Relaxed structures from a DFT study of a W vacancy near the interface of amorphous HfO2 on monolayer WSe2

They can include metastable forms and reference structures, such as a clean host or a free molecule. Learned potentials proposed many of the starting structures, and made any amorphous part.

A periodic cell (H8Hf50O104Se32W15, charge -2, net moment 2 μB), relaxed in HSE06+D3(BJ):
209
Lattice="13.1978 0 0 0 11.4296 0 0 0 20.1295" pbc="T T T"
Se 1.829 0.743 1.46
Se 8.62 6.415 1.542
Se 8.628 0.663 1.578
Se 11.875 0.683 1.567
Se 3.669 3.418 1.638
Se 0.314 3.541 1.553
Se 6.975 3.484 1.558
Se 10.284 3.526 1.556
Se 2 6.306 1.606
Se 5.267 6.331 1.584
Se 11.934 6.391 1.57
Se 0.417 9.243 1.61
Se 6.938 9.292 1.649
Se 10.287 9.252 1.585
Se 5.223 0.623 1.807
Se 3.603 9.323 1.807
W 1.921 2.552 3.205
W 8.651 2.572 3.216
W 11.895 2.576 3.226
W 0.326 5.405 3.246
W 3.639 5.351 3.248
W 6.992 5.401 3.18
W 10.275 5.44 3.196
W 8.633 8.303 3.224
W 11.929 8.283 3.232
W 0.315 11.195 3.229
W 10.267 11.151 3.242
W 5.386 2.591 3.302
W 2.055 8.184 3.252
W 5.3 8.208 3.271
W 7.042 11.21 3.303
Se 2.104 0.556 4.671
Se 5.337 6.282 4.844
Se 8.62 6.38 4.835
Se 8.691 0.708 4.926
Se 11.895 0.684 4.899
Se 3.618 3.432 4.878
Se 0.323 3.51 4.902
Se 7.061 3.559 4.874
Se 10.267 3.558 4.87
Se 1.99 6.303 4.905
Se 11.893 6.386 4.892
Se 0.419 9.243 4.861
Se 6.962 9.236 4.88
Se 10.283 9.236 4.892
Se 3.723 9.046 4.994
Se 5.461 0.751 5.094
H 3.016 5.886 6.958
H 5.892 6.62 7.048
O 5.431 3.458 7.243
H 8.497 7.087 7.299
H 0.43 0.323 7.469
O 3.568 6.102 7.719
O 0.17 10.853 7.711
O 0.984 2.082 7.764
O 10.974 2.543 7.795
Hf 5.988 1.692 7.92
O 6.189 6.296 7.91
O 8.423 7.74 8.004
O 2.821 9.399 8.234
O 4.054 0.971 8.286
O 7.989 1.354 8.415
O 13.095 5.017 8.527
Hf 12.707 3.131 8.593
O 1.065 7.662 8.559
Hf 5.027 4.686 8.724
O 11.958 8.629 8.919
O 6.054 11.148 8.898
O 10.696 6.388 9.042
Hf 2.43 1.896 9.076
Hf 3.024 7.518 9.098
Hf 0.69 9.644 9.097
O 3.198 3.803 9.158
Hf 9.913 2.039 9.302
Hf 10.03 8.249 9.318
O 5.038 8.544 9.326
Hf 4.108 10.496 9.281
Hf 6.849 7.489 9.484
O 5.872 2.902 9.634
O 8.777 3.754 9.601
Hf 12.76 6.682 9.565
O 9.865 11.242 9.679
O 2.139 11.413 9.837
O 8.136 9.21 9.865
Hf 7.802 11.247 9.861
O 11.809 1.339 10.15
O 0.866 2.915 10.217
O 6.517 5.485 10.215
O 4.125 6.084 10.204
O 11.294 3.626 10.328
Hf 9.931 5.176 10.599
O 1.669 6.225 10.613
O 2.26 9.04 10.648
O 8.826 7.045 10.732
O 13.054 10.565 10.906
Hf 7.279 3.321 10.999
Hf 2.379 4.339 11.006
O 8.361 1.457 11.062
O 3.214 2.151 11.126
O 13.143 8.001 11.205
O 10.514 9.007 11.225
O 4.348 10.764 11.343
Hf 11.173 11.143 11.255
O 11.578 6.062 11.401
O 6.414 7.855 11.589
O 7.087 10.504 11.698
Hf 12.65 2.635 11.758
Hf 1.674 10.945 11.846
Hf 5.251 6.079 11.899
O 8.838 4.352 12.111
Hf 1.755 7.714 12.135
Hf 8.482 8.777 12.076
O 6.29 1.9 12.308
Hf 4.388 1.268 12.414
O 0.888 4.182 12.379
O 3.77 4.711 12.385
O 6.319 4.43 12.54
O 3.854 7.812 12.488
O 0.735 1.206 12.648
O 11.22 1.282 12.594
Hf 5.317 9.377 12.621
Hf 11.734 7.636 12.668
O 9.372 10.652 12.908
Hf 7.64 0.518 13.149
O 1.379 9.444 13.185
O 2.938 0.157 13.329
O 11.767 3.695 13.29
O 0.465 6.986 13.546
O 9.772 8.064 13.531
O 5.599 11.287 13.64
O 7.194 8.941 13.72
O 8.596 2.24 13.79
O 11.988 9.435 13.771
Hf 7.861 4.215 13.927
O 3.685 2.464 13.977
Hf 0.004 4.999 14.099
O 7.995 6.213 14.142
O 5.279 6.313 14.081
Hf 10.563 2.374 14.209
O 11.435 6.179 14.154
Hf 4.318 4.339 14.41
Hf 1.86 1.518 14.453
O 2.756 5.584 14.614
O 4.873 8.995 14.65
O 0.633 3.068 14.815
Hf 10.299 9.955 14.784
O 10.559 0.552 15.086
O 6.262 3.845 15.088
O 9.6 4.243 15.147
Hf 6.657 7.552 15.108
O 7.652 0.05 15.152
Hf 9.761 6.476 15.188
Hf 0.393 9.339 15.153
Hf 3.561 7.283 15.265
O 1.21 11.245 15.448
Hf 5.613 10.767 15.611
O 2.214 8.652 15.769
O 10.192 8.302 16.006
O 11.461 2.602 16.094
O 13.143 5.128 16.105
O 11.959 10.152 16.199
O 5.232 7.121 16.448
O 2.261 2.084 16.462
O 4.23 3.964 16.52
O 7.96 6.892 16.482
O 13.16 7.834 16.635
O 6.046 1.143 16.748
O 6.649 9.426 16.685
O 4.005 11.108 16.841
O 8.1 2.862 16.921
Hf 0.214 3.201 16.891
O 9.559 10.657 16.947
Hf 11.396 0.567 17.041
Hf 8.219 0.781 17.05
Hf 6.173 3.393 17.095
O 10.188 5.816 17.105
O 2.994 6.571 17.082
Hf 10.08 3.722 17.266
Hf 1.923 0.151 17.412
O 0.051 1.176 17.574
Hf 12.409 6.16 17.808
Hf 1.722 7.979 17.825
O 9.944 1.645 17.926
Hf 10.596 9.001 17.876
O 6.446 5.148 18.047
Hf 3.184 3.128 18.076
O 11.896 4.119 18.127
O 1.379 9.921 18.228
O 1.395 3.78 18.338
Hf 4.723 6.46 18.262
Hf 8.121 6.431 18.359
Hf 5.032 0.535 18.52
O 7.297 0.037 18.652
O 5.191 2.612 18.684
O 8.792 8.421 18.67
Hf 6.947 9.431 18.679
O 3.083 1.158 18.779
O 11.354 7.515 18.802
O 11.482 10.667 18.765
O 8.989 4.591 18.937
O 0.789 6.608 18.856
O 6.429 7.47 18.965
O 3.59 8.028 18.995
O 3.608 4.951 19.152
O 5.164 10.107 19.212
H 12.347 10.582 19.181
H 2.703 5.274 19.299
H 4.023 8.85 19.318
H 8.522 4.028 19.564

A periodic cell (H8Hf50O104Se32W15, charge -2), relaxed in HSE06+D3(BJ):
209
Lattice="13.1978 0 0 0 11.4296 0 0 0 20.1295" pbc="T T T"
Se 1.789 0.769 1.434
Se 0.305 3.565 1.532
Se 8.628 6.416 1.549
Se 8.594 0.652 1.611
Se 11.856 0.695 1.557
Se 6.991 3.512 1.552
Se 10.279 3.527 1.553
Se 2.024 6.333 1.605
Se 5.277 6.369 1.609
Se 11.939 6.397 1.558
Se 0.434 9.239 1.598
Se 6.975 9.285 1.617
Se 10.301 9.259 1.591
Se 3.672 3.393 1.659
Se 5.206 0.638 1.849
Se 3.636 9.408 1.853
W 1.862 2.552 3.209
W 8.644 2.591 3.221
W 11.901 2.591 3.217
W 0.335 5.42 3.234
W 3.643 5.358 3.249
W 6.993 5.412 3.189
W 10.29 5.442 3.194
W 8.64 8.307 3.227
W 11.951 8.28 3.227
W 0.303 11.18 3.193
W 10.273 11.164 3.242
W 5.451 2.563 3.295
W 2.103 8.209 3.276
W 5.363 8.288 3.276
W 7.023 11.113 3.336
Se 2.079 0.624 4.675
Se 3.625 3.403 4.846
Se 5.335 6.329 4.835
Se 8.638 6.38 4.835
Se 8.681 0.701 4.917
Se 11.911 0.693 4.885
Se 0.308 3.538 4.904
Se 7.072 3.578 4.892
Se 10.274 3.559 4.868
Se 2.002 6.303 4.904
Se 11.907 6.392 4.888
Se 7.011 9.202 4.935
Se 10.306 9.24 4.885
Se 0.429 9.263 4.853
Se 3.713 9.065 5.021
Se 5.468 0.742 5.105
H 3.02 5.892 6.949
H 5.888 6.609 7.041
O 5.426 3.45 7.24
H 8.498 7.077 7.297
H 0.422 0.32 7.469
O 3.561 6.096 7.721
O 0.164 10.85 7.713
O 0.979 2.083 7.763
O 10.972 2.539 7.795
Hf 5.983 1.684 7.919
O 6.184 6.289 7.906
O 8.421 7.73 8.003
O 2.812 9.396 8.239
O 4.05 0.965 8.29
O 7.985 1.35 8.417
O 13.091 5.015 8.524
Hf 12.702 3.129 8.596
O 1.061 7.659 8.559
Hf 5.023 4.68 8.719
O 11.955 8.625 8.918
O 6.051 11.139 8.895
O 10.694 6.383 9.041
Hf 2.425 1.893 9.075
Hf 3.02 7.512 9.097
Hf 0.687 9.641 9.099
O 3.194 3.797 9.155
Hf 9.909 2.034 9.301
Hf 10.027 8.244 9.316
O 5.032 8.535 9.327
Hf 4.104 10.491 9.282
Hf 6.845 7.482 9.479
O 5.869 2.898 9.633
O 8.775 3.749 9.601
Hf 12.757 6.679 9.565
O 9.862 11.237 9.678
O 2.134 11.412 9.84
O 8.132 9.204 9.861
Hf 7.799 11.241 9.858
O 11.803 1.336 10.154
O 0.863 2.912 10.218
O 6.512 5.483 10.212
O 4.116 6.07 10.205
O 11.293 3.624 10.328
Hf 9.929 5.173 10.599
O 1.664 6.223 10.612
O 8.823 7.04 10.731
O 2.255 9.04 10.652
O 13.049 10.562 10.909
Hf 7.276 3.317 10.997
Hf 2.38 4.338 11.004
O 8.359 1.452 11.062
O 3.212 2.152 11.126
O 13.14 7.999 11.205
O 10.51 9.002 11.223
O 4.348 10.761 11.341
Hf 11.167 11.14 11.257
O 11.575 6.06 11.401
O 6.412 7.85 11.586
O 7.087 10.498 11.695
Hf 12.648 2.633 11.759
Hf 1.668 10.942 11.847
Hf 5.246 6.076 11.898
O 8.835 4.349 12.11
Hf 1.752 7.711 12.135
Hf 8.478 8.77 12.073
O 6.288 1.898 12.306
Hf 4.385 1.266 12.412
O 0.886 4.183 12.378
O 3.764 4.711 12.39
O 6.315 4.428 12.538
O 3.853 7.809 12.48
O 0.733 1.204 12.649
O 11.219 1.28 12.598
Hf 5.314 9.371 12.617
Hf 11.731 7.635 12.666
O 9.372 10.649 12.903
Hf 7.64 0.515 13.143
O 1.377 9.441 13.188
O 2.936 0.155 13.327
O 11.767 3.694 13.291
O 0.463 6.987 13.548
O 9.769 8.061 13.529
O 5.599 11.283 13.635
O 7.19 8.936 13.718
O 8.591 2.238 13.79
O 11.983 9.435 13.768
Hf 7.857 4.214 13.925
O 3.685 2.461 13.977
Hf 0.003 4.998 14.098
O 7.992 6.211 14.14
O 5.274 6.311 14.083
Hf 10.559 2.374 14.208
O 11.434 6.178 14.153
Hf 4.314 4.338 14.413
Hf 1.86 1.517 14.452
O 2.753 5.583 14.623
O 4.868 8.99 14.647
O 0.635 3.069 14.814
Hf 10.295 9.955 14.782
O 7.657 0.038 15.144
O 10.545 0.554 15.091
O 6.259 3.848 15.089
O 9.598 4.241 15.144
Hf 6.654 7.547 15.108
Hf 9.759 6.475 15.184
Hf 0.39 9.337 15.151
Hf 3.558 7.281 15.275
O 1.208 11.243 15.447
Hf 5.616 10.761 15.602
O 2.209 8.65 15.775
O 10.188 8.302 16.002
O 11.463 2.601 16.091
O 13.144 5.128 16.106
O 11.955 10.155 16.192
O 2.26 2.083 16.462
O 4.228 3.96 16.523
O 7.959 6.884 16.481
O 5.23 7.118 16.453
O 13.152 7.838 16.642
O 6.045 1.142 16.729
O 6.65 9.421 16.68
O 4.004 11.103 16.832
O 8.1 2.864 16.918
Hf 0.216 3.202 16.89
Hf 11.394 0.567 17.042
Hf 8.22 0.782 17.038
O 9.559 10.656 16.955
Hf 6.173 3.396 17.096
O 10.196 5.814 17.097
O 2.993 6.575 17.095
Hf 10.081 3.722 17.262
Hf 1.918 0.151 17.408
O 0.051 1.175 17.573
Hf 12.405 6.158 17.808
Hf 1.717 7.981 17.833
O 9.943 1.646 17.924
Hf 10.602 8.999 17.871
Hf 3.186 3.127 18.08
O 11.897 4.115 18.127
O 6.443 5.148 18.053
O 1.374 9.924 18.235
O 1.397 3.779 18.34
Hf 4.723 6.465 18.273
Hf 8.12 6.433 18.36
Hf 5.029 0.527 18.497
O 7.293 0.043 18.638
O 5.196 2.601 18.681
O 8.795 8.421 18.664
Hf 6.954 9.435 18.674
O 3.083 1.153 18.774
O 11.345 7.508 18.803
O 11.495 10.662 18.762
O 8.992 4.594 18.932
O 0.782 6.61 18.86
O 6.431 7.475 18.962
O 3.585 8.03 19.015
O 3.622 4.944 19.16
O 5.171 10.112 19.213
H 12.368 10.57 19.159
H 2.72 5.267 19.329
H 4.019 8.852 19.335
H 8.528 4.031 19.561

A periodic cell (H8Hf50O104Se32W15, charge -3, net moment 1 μB), relaxed in HSE06+D3(BJ):
209
Lattice="13.1978 0 0 0 11.4296 0 0 0 20.1295" pbc="T T T"
Se 1.838 0.72 1.477
Se 8.64 0.664 1.549
Se 0.309 3.539 1.536
Se 6.99 3.496 1.527
Se 10.289 3.521 1.54
Se 8.616 6.411 1.521
Se 11.892 0.671 1.573
Se 3.648 3.4 1.635
Se 1.999 6.328 1.616
Se 5.259 6.31 1.564
Se 11.932 6.385 1.563
Se 0.413 9.226 1.607
Se 10.289 9.249 1.575
Se 6.932 9.284 1.616
Se 5.269 0.669 1.702
Se 3.632 9.355 1.85
W 1.886 2.538 3.205
W 8.65 2.571 3.192
W 11.898 2.579 3.216
W 3.639 5.34 3.237
W 0.321 5.391 3.237
W 6.989 5.397 3.162
W 10.268 5.435 3.18
W 5.282 8.198 3.231
W 8.623 8.297 3.199
W 11.926 8.275 3.228
W 0.319 11.149 3.231
W 10.26 11.154 3.227
W 5.409 2.587 3.257
W 2.033 8.201 3.289
W 7.051 11.202 3.262
Se 2.096 0.57 4.674
Se 3.622 3.407 4.845
Se 5.334 6.287 4.828
Se 8.613 6.382 4.817
Se 6.942 9.235 4.838
Se 8.679 0.704 4.903
Se 11.894 0.676 4.882
Se 0.309 3.509 4.906
Se 7.06 3.554 4.851
Se 10.259 3.553 4.852
Se 1.985 6.283 4.896
Se 11.884 6.374 4.878
Se 0.385 9.229 4.889
Se 10.264 9.232 4.873
Se 5.452 0.739 5.045
Se 3.705 9.016 5.014
H 3.068 5.934 6.908
H 5.916 6.597 7.031
O 5.428 3.455 7.241
H 8.491 7.115 7.279
H 0.437 0.31 7.437
O 3.563 6.095 7.724
O 0.171 10.857 7.728
O 0.992 2.085 7.768
O 10.97 2.553 7.795
Hf 5.989 1.683 7.886
O 6.195 6.291 7.908
O 8.421 7.746 8.005
O 2.814 9.404 8.247
O 4.058 0.969 8.288
O 7.988 1.354 8.412
O 13.094 5.013 8.546
Hf 12.709 3.125 8.588
O 1.064 7.661 8.566
Hf 5.029 4.682 8.718
O 11.956 8.631 8.925
O 6.056 11.146 8.895
O 10.695 6.389 9.044
Hf 2.435 1.897 9.076
Hf 3.027 7.515 9.087
Hf 0.694 9.644 9.101
O 3.202 3.803 9.166
Hf 9.908 2.043 9.296
Hf 10.028 8.25 9.317
O 5.04 8.546 9.321
Hf 4.111 10.497 9.285
Hf 6.846 7.49 9.479
O 5.88 2.899 9.626
O 8.775 3.756 9.601
Hf 12.759 6.683 9.569
O 9.86 11.246 9.676
O 2.145 11.418 9.849
O 8.134 9.213 9.87
Hf 7.797 11.252 9.862
O 11.814 1.339 10.135
O 0.868 2.912 10.217
O 6.518 5.486 10.218
O 4.131 6.094 10.203
O 11.289 3.623 10.333
Hf 9.93 5.176 10.6
O 1.673 6.223 10.618
O 8.828 7.047 10.733
O 2.259 9.044 10.657
O 13.052 10.565 10.909
Hf 7.273 3.321 10.996
Hf 2.379 4.337 11.009
O 8.356 1.461 11.059
O 3.219 2.156 11.133
O 13.145 8.001 11.208
O 10.513 9.015 11.225
Hf 11.172 11.149 11.244
O 4.36 10.762 11.348
O 11.577 6.063 11.403
O 6.414 7.859 11.589
O 7.088 10.507 11.707
Hf 12.651 2.635 11.752
Hf 5.252 6.084 11.901
Hf 1.668 10.941 11.853
O 8.834 4.357 12.111
Hf 1.762 7.713 12.137
Hf 8.482 8.778 12.078
O 6.289 1.9 12.314
Hf 4.388 1.264 12.418
O 0.888 4.176 12.38
O 3.769 4.72 12.387
O 6.314 4.43 12.543
O 3.859 7.816 12.497
O 11.211 1.289 12.575
Hf 5.323 9.379 12.638
O 0.73 1.202 12.652
Hf 11.74 7.635 12.672
O 9.367 10.652 12.92
Hf 7.636 0.518 13.162
O 1.378 9.439 13.191
O 2.935 0.156 13.329
O 11.768 3.694 13.286
O 0.47 6.97 13.536
O 9.778 8.063 13.529
O 7.199 8.937 13.725
O 5.595 11.285 13.658
O 8.599 2.24 13.789
O 11.997 9.423 13.787
Hf 7.862 4.218 13.928
O 3.687 2.464 13.979
Hf 0.004 4.995 14.099
O 5.287 6.317 14.089
Hf 10.567 2.373 14.204
O 7.995 6.215 14.151
O 11.438 6.177 14.155
Hf 4.325 4.339 14.412
Hf 1.861 1.517 14.46
O 2.765 5.582 14.621
O 4.881 8.995 14.665
O 0.632 3.062 14.812
Hf 10.303 9.953 14.79
O 10.61 0.545 15.061
O 6.267 3.842 15.09
O 9.6 4.241 15.143
Hf 6.664 7.558 15.13
O 7.642 0.072 15.163
Hf 9.765 6.478 15.192
Hf 0.4 9.339 15.169
Hf 3.571 7.28 15.275
O 1.214 11.248 15.455
Hf 5.608 10.772 15.642
O 2.225 8.65 15.766
O 10.184 8.303 16.011
O 11.461 2.605 16.087
O 13.15 5.122 16.102
O 11.963 10.141 16.22
O 2.263 2.086 16.464
O 4.233 3.962 16.519
O 7.968 6.877 16.496
O 5.238 7.117 16.463
O 13.175 7.82 16.62
O 6.653 9.429 16.699
O 6.047 1.145 16.788
O 8.1 2.865 16.923
Hf 0.218 3.197 16.894
O 9.561 10.666 16.908
O 4.002 11.116 16.855
Hf 11.404 0.569 17.033
Hf 8.217 0.783 17.068
Hf 6.174 3.398 17.104
O 10.222 5.81 17.088
O 3 6.571 17.089
Hf 10.083 3.724 17.261
Hf 1.943 0.151 17.421
O 0.052 1.176 17.572
Hf 12.408 6.156 17.8
Hf 1.723 7.971 17.83
O 9.947 1.646 17.915
Hf 10.583 9.011 17.886
Hf 3.186 3.136 18.085
O 11.9 4.111 18.124
O 6.443 5.151 18.058
O 1.389 9.915 18.209
O 1.394 3.784 18.336
Hf 4.721 6.461 18.284
Hf 8.109 6.436 18.385
Hf 5.046 0.557 18.585
O 7.314 0.033 18.672
O 5.191 2.64 18.695
O 8.786 8.425 18.667
Hf 6.937 9.437 18.716
O 3.088 1.171 18.789
O 11.361 7.526 18.782
O 11.424 10.695 18.768
O 8.996 4.599 18.925
O 0.782 6.605 18.852
O 6.425 7.471 18.973
O 3.575 8.015 19.016
O 3.606 4.95 19.155
O 5.153 10.108 19.204
H 12.215 10.669 19.315
H 2.711 5.276 19.351
H 3.977 8.824 19.395
H 8.563 4.043 19.582

A periodic cell (H8Hf50O104Se32W15, charge -3, net moment 3 μB), relaxed in HSE06+D3(BJ):
209
Lattice="13.1978 0 0 0 11.4296 0 0 0 20.1295" pbc="T T T"
Se 1.879 0.711 1.51
Se 6.991 3.491 1.545
Se 8.622 6.423 1.53
Se 8.645 0.681 1.558
Se 11.894 0.685 1.572
Se 0.332 3.535 1.553
Se 10.296 3.529 1.553
Se 2.008 6.317 1.602
Se 5.271 6.313 1.567
Se 11.938 6.388 1.562
Se 0.406 9.233 1.591
Se 6.936 9.308 1.64
Se 10.289 9.263 1.575
Se 3.658 3.404 1.659
Se 3.633 9.31 1.734
Se 5.211 0.622 1.813
W 1.908 2.543 3.235
W 8.662 2.58 3.211
W 11.91 2.585 3.225
W 0.334 5.405 3.239
W 3.648 5.36 3.242
W 6.999 5.408 3.174
W 10.277 5.447 3.186
W 5.286 8.198 3.233
W 8.635 8.312 3.208
W 11.927 8.285 3.221
W 0.329 11.163 3.218
W 10.27 11.164 3.235
W 5.422 2.607 3.301
W 2.03 8.205 3.251
W 7.067 11.247 3.29
Se 2.073 0.604 4.763
Se 5.341 6.299 4.837
Se 8.624 6.396 4.825
Se 6.942 9.246 4.843
Se 8.706 0.72 4.929
Se 11.916 0.683 4.887
Se 3.618 3.439 4.869
Se 0.318 3.526 4.911
Se 7.081 3.572 4.88
Se 10.276 3.567 4.861
Se 1.995 6.316 4.894
Se 11.895 6.389 4.879
Se 3.713 9.116 4.92
Se 0.398 9.24 4.863
Se 10.278 9.243 4.879
Se 5.458 0.755 5.091
H 3.054 5.921 6.92
H 5.92 6.598 7.033
O 5.431 3.46 7.244
H 8.496 7.112 7.278
H 0.448 0.294 7.402
O 3.57 6.105 7.717
O 0.174 10.852 7.715
O 0.992 2.095 7.767
O 10.971 2.553 7.792
Hf 5.991 1.685 7.883
O 6.199 6.29 7.908
O 8.423 7.747 8.001
O 2.821 9.4 8.236
O 4.06 0.973 8.288
O 7.99 1.356 8.411
O 13.095 5.016 8.54
Hf 12.709 3.127 8.587
O 1.067 7.662 8.561
Hf 5.032 4.683 8.721
O 11.959 8.632 8.919
O 6.058 11.147 8.889
O 10.697 6.39 9.041
Hf 2.435 1.899 9.072
Hf 3.028 7.517 9.09
Hf 0.696 9.645 9.095
O 3.201 3.807 9.161
Hf 9.911 2.043 9.294
Hf 10.03 8.251 9.313
O 5.043 8.546 9.319
Hf 4.113 10.499 9.277
Hf 6.85 7.49 9.478
O 5.878 2.904 9.629
O 8.777 3.757 9.599
Hf 12.76 6.685 9.565
O 9.863 11.246 9.673
O 2.145 11.417 9.839
O 8.137 9.214 9.865
Hf 7.799 11.252 9.856
O 11.816 1.34 10.133
O 0.869 2.914 10.216
O 6.521 5.488 10.218
O 4.133 6.095 10.201
O 11.29 3.624 10.33
Hf 9.931 5.177 10.597
O 1.674 6.224 10.614
O 2.261 9.042 10.649
O 8.828 7.048 10.728
O 13.054 10.565 10.902
Hf 7.275 3.322 10.994
Hf 2.38 4.338 11.006
O 8.358 1.46 11.057
O 3.217 2.156 11.128
O 13.146 8.001 11.204
O 10.515 9.012 11.22
Hf 11.174 11.148 11.242
O 4.358 10.764 11.34
O 11.579 6.062 11.398
O 6.416 7.859 11.586
Hf 12.652 2.635 11.75
O 7.089 10.507 11.699
Hf 1.671 10.943 11.846
Hf 5.255 6.084 11.899
O 8.836 4.359 12.109
Hf 1.76 7.714 12.133
Hf 8.484 8.779 12.073
O 6.29 1.902 12.309
Hf 4.389 1.267 12.413
O 0.889 4.179 12.377
O 3.77 4.72 12.383
O 6.316 4.431 12.541
O 3.859 7.816 12.491
O 0.731 1.202 12.645
O 11.212 1.29 12.572
Hf 5.323 9.379 12.627
Hf 11.738 7.636 12.667
O 9.371 10.652 12.909
Hf 7.639 0.519 13.151
O 1.379 9.441 13.182
O 2.938 0.157 13.323
O 11.768 3.695 13.282
O 0.468 6.975 13.535
O 9.776 8.062 13.524
O 5.598 11.287 13.645
O 7.199 8.939 13.72
O 8.598 2.241 13.785
O 11.993 9.425 13.777
Hf 7.862 4.218 13.926
O 3.687 2.465 13.974
Hf 0.004 4.996 14.095
O 7.995 6.215 14.147
O 5.288 6.319 14.085
Hf 10.566 2.374 14.2
O 11.437 6.178 14.151
Hf 4.324 4.341 14.41
Hf 1.861 1.516 14.454
O 2.766 5.586 14.616
O 4.88 8.998 14.653
O 0.631 3.061 14.806
Hf 10.301 9.954 14.785
O 7.65 0.062 15.149
O 10.606 0.546 15.055
O 6.266 3.845 15.088
O 9.6 4.24 15.139
Hf 6.665 7.56 15.127
Hf 9.763 6.477 15.187
Hf 0.395 9.334 15.16
Hf 3.573 7.288 15.264
O 1.21 11.244 15.445
Hf 5.614 10.77 15.624
O 2.218 8.648 15.758
O 10.18 8.303 16.007
O 11.46 2.603 16.083
O 13.149 5.118 16.097
O 11.963 10.141 16.21
O 2.259 2.081 16.456
O 4.23 3.959 16.514
O 7.965 6.875 16.493
O 5.237 7.127 16.459
O 13.164 7.813 16.61
O 6.652 9.427 16.688
O 6.049 1.142 16.761
O 3.999 11.118 16.831
O 8.099 2.866 16.921
Hf 0.216 3.195 16.889
O 9.564 10.665 16.899
Hf 11.403 0.566 17.026
Hf 8.219 0.782 17.056
Hf 6.172 3.395 17.101
O 10.217 5.808 17.084
O 3.007 6.583 17.078
Hf 10.08 3.721 17.258
Hf 1.934 0.141 17.41
O 0.052 1.171 17.568
Hf 12.392 6.154 17.788
Hf 1.71 7.955 17.825
O 9.948 1.645 17.909
Hf 10.571 9.009 17.884
Hf 3.183 3.127 18.077
O 11.897 4.107 18.119
O 6.439 5.147 18.055
O 1.386 9.903 18.203
O 1.394 3.777 18.332
Hf 4.72 6.457 18.28
Hf 8.105 6.438 18.382
Hf 5.031 0.544 18.543
O 7.325 0.036 18.657
O 5.19 2.624 18.685
O 8.78 8.424 18.668
Hf 6.918 9.441 18.708
O 3.078 1.161 18.776
O 0.76 6.594 18.846
O 11.351 7.525 18.78
O 11.426 10.69 18.763
O 8.995 4.601 18.926
O 6.419 7.468 18.975
O 3.502 7.908 19.077
O 3.627 4.926 19.15
O 5.166 10.132 19.193
H 12.231 10.649 19.289
H 2.745 5.266 19.376
H 8.558 4.045 19.581
H 3.671 8.491 19.849
